We ran DFT (LDA) on hexagonal WSi2 (remark: doubtful: it includes the strain energy of another functional's geometry) and found that its energy relative to the MoSi2 type structure is 66.96 meV/atom.